First-principles data

We ran r2SCAN on HSE06 geometries on the C_{Al}–Y_{Al} pair in sapphire (aluminum oxide) (charge 0, spin 1/2, about C1 symmetry, nucleus: C with 3 O at 1.38 to 1.39 Å, part of the defect and with the most spin) and found that its integrated spin magnetization in the atom's Voronoi volume is 0.671 electrons.
When O vacancy near the amorphous La2O3/amorphous SiO2 interface (a-La2O3 side of interface 1, d = 0.5 Å) is calculated with r2SCAN (remark: one site in one model; shallow levels aren't counted; a nearby site is lower; a lower state of another sort isn't counted; a lower structure may be missing), the stable charge state q at E_F = E_V (amorphous La2O3) is 2 e and the equilibrium charge state at E_F = E_C in a-La2O3 is 0.00 e.
When amorphous solid Ti60Al15C25 (melt-quench model) is calculated with LDA on PBEsol geometries (remark: some light atoms bonded to each other; a learned potential made the glass), the density of states at the Fermi level is 0.84 states/(eV atom).
We ran r2SCAN on an In atom (bonded to 6 O; 3.33 Å from the defect) at an O vacancy holding one H (charge +1; as H on metal; the missing O was bonded to 2 In and 2 Zn; nearest metals Zn at 1.9 Å, In at 2.1 Å, In at 2.2 Å, Zn at 2.3 Å and Zn at 3.0 Å) in amorphous indium-zinc oxide (1:1 In:Zn) (remark: not checked against measurements; a learned potential made the glass; without the cell's charged background, about 0.2 eV higher per unit of positive charge; with the core hole its sign may differ) and found that its initial-state indium 1s core-electron binding energy minus its mean value in the film without defects is -0.42 eV and its In 1s binding energy shift without final-state effects, relative to the same atom in the absence of the defect is -0.01 eV.
When gaseous TiF4(NMe3) (name: tetrafluoro(trimethylamine)titanium) is calculated with G0W0@ωB97X-D3(BJ)//ωB97X-D3(BJ) (remark: not checked against measurements), the ionization energy of occupied level 1, counted from the highest, degenerate levels grouped is 11.0 eV, the ionization energy of occupied level 2, counted from the highest, degenerate levels grouped is 13.7 eV, the ionization energy of occupied level 3, counted from the highest, degenerate levels grouped is 14.1 eV, the ionization energy of occupied level 4, counted from the highest, degenerate levels grouped is 14.1 eV, the ionization energy of occupied level 5, counted from the highest, degenerate levels grouped is 14.6 eV and the ionization energy of occupied level 6, counted from the highest, degenerate levels grouped is 14.6 eV.
We ran ωB97M-V/SMD//B3LYP-D4 with 12 explicit outer waters plus a DLPNO-CCSD(T) correction found without them on the reaction of [Ge(C2H4NO2)2(OH)2] with H2O in water to give [Ge(C2H4NO2)2(OH)3]⁻ and H⁺ (ligand, in any protonation state: glycinate) (remark: the same calculation in ωB97M-V/SMD missed its lab check; the method's mean absolute error on like measurements is 1.9 log units) and found that its acid dissociation constant (pKa) at 25 °C is 11.6.
When the reaction La-O + H2 → La-H + H-O of one molecule with one La-O bond in amorphous-phase LaAlO3 (at one 2.79 Å bond chosen for a low-lying TS, where the attacked La has 6 O neighbors and the leaving O has 4 La, at 87°, 127° and 130° to the bond) is calculated with r2SCAN+rVV10 (remark: a learned potential made the glass; the attacked bond doesn't fully break), the zero-point energy correction to the transition-state energy relative to the free gas and the empty glass is 0.14 eV.
We ran HSE06 on Cl on Se's site next to P on Se's site in 2H-WSe2 (P63/mmc) (2H polytype, at the measured lattice, charge 0, C3v symmetry) and found that its mean separation of the defect's phosphorus atom from 3 neighbouring tungsten atoms is 2.429 Å and its mean separation of the defect's chlorine atom from 3 neighbouring tungsten atoms is 2.450 Å.
We ran LAK on r2SCAN geometries on an In atom (neighbours O at 2.07, 2.12, 2.15, 2.16 and 2.44 Å; H at 2.07 Å; nearest metal Zn at 3.00 Å; 2.07 Å from the defect) at an O vacancy with one H 2.3 Å away (charge 0; as H on metal; the missing O was bonded to 2 In and 1 Ga; the metals nearest to the vacant site are Ga at 1.7 Å, In at 1.8 Å, In at 2.5 Å, Ga at 2.9 Å and Zn at 3.1 Å) in amorphous mixed oxide of indium, gallium and zinc in the atomic proportions 2:3:1 (remark: a learned potential made the glass; this form is never the stable one in HSE06) and found that its s-orbital spin population in the atom's PAW sphere is 0.010 electrons, its p-projected spin density integrated over the atomic PAW sphere is 0.018 electrons and its on-site d spin population (PAW sphere) is 0.009 electrons.
When the pre-reaction complex for the gas-phase abstraction reaction Nb(CH3)3Cl2 + SiCl3 → Nb(CH3)3Cl + SiCl4 (in the doublet electronic state) is calculated with PBE0-D3(BJ)//ωB97X-D3(BJ) (remark: not checked against measurements), the enthalpy change from the free reactants at 298 K is -15.6 kJ/mol.
When the Te_{P}–H_{i} pair in zincblende gallium(III) phosphide (F-43m) (charge +1, spin 1/2, about Cs symmetry, nucleus: P with 1 H at 1.50 Å and 4 Ga at 2.36 to 2.62 Å, 2.62 Å from the atom with the most spin) is calculated with HSE06 (remark: this charge is never the stable one; the isotropic part lacks core polarization), the ³¹P isotropic hyperfine interaction a_iso is 82.0 MHz and the dipolar ³¹P hyperfine coupling T (A∥ = A_iso + 2T) is -13.0 MHz.
When Ni(N,N,N',N'-tetramethylethylenediamine)Cl2* + Al* → Ni(N,N,N',N'-tetramethylethylenediamine)Cl* + AlCl* on Ni(111) (tmeda: tetramethylethylenediamine) is calculated with r2SCAN+rVV10//rev-vdW-DF2 (remark: this method puts whole depositions too far uphill), the ΔE_r (each adsorbed species calculated separately) is -1.54 eV.
When the Sn_{Si}–Cr_{i} pair in diamond cubic silicon (charge +1, spin 5/2, about C2v symmetry, nucleus: Si with 4 Si at 2.33 to 2.42 Å and 1 Cr at 2.48 Å, 2.48 Å from the atom with the most spin, mean of 2 alike) is calculated with HSE06 (remark: the isotropic part lacks core polarization), the ²⁹Si A-tensor principal component of least magnitude is 7.01 MHz, the intermediate-magnitude principal value of the ²⁹Si hyperfine tensor is 7.52 MHz and the silicon-29 hyperfine interaction along the principal axis of strongest coupling is 9.21 MHz.
When Sn_{i} in ruthenium monosilicide (Pm-3m) is calculated with optB86b-vdW on r2SCAN geometries (remark: not checked against measurements; it pushes an atom of Si off its site), the dissolution energy of Sn, referenced to bulk Sn is 7.88 eV.
We ran r2SCAN ΔSCF on a Zn atom (with a share of the trapped electrons; neighbours O at 1.94, 1.95 and 2.03 Å; nearest metal In at 2.50 Å; 3.86 Å from the defect) at an O vacancy holding one H (charge -1; as H on metal; the missing O was bonded to 3 In and 1 Zn; nearest metals Zn at 1.7 Å, In at 1.9 Å, In at 2.7 Å, Zn at 3.1 Å and In at 3.2 Å) in amorphous In-Ga-Zn oxide (In:Ga:Zn = 5:1:6) (remark: not checked against measurements; a learned potential made the glass; metals trap two of the electrons, and in HSE06 such forms are almost never as stable as charge +1; without the cell's charged background, about 0.2 eV higher per unit of positive charge) and found that its Zn 2p chemical shift in binding energy, referenced to the average of all Zn sites in the defect-free film is 0.13 eV.
When O2 on rutile GeO2(110) with a fluorinated surface of 5.6 terminal and 5.6 bridging F per nm² (molecular adsorption, coverage 0.93 nm⁻²) is calculated with r2SCAN+rVV10, the surface deformation energy is 0.00 eV, the adsorbate distortion energy is 0.00 eV, the interaction energy of the deformed adsorbate and surface is -0.13 eV, the E_c^nl contribution to E_ads is -0.09 eV, the ZPE change on adsorption is 0.02 eV and the maximum harmonic frequency of the adsorbate is 1629 cm⁻¹.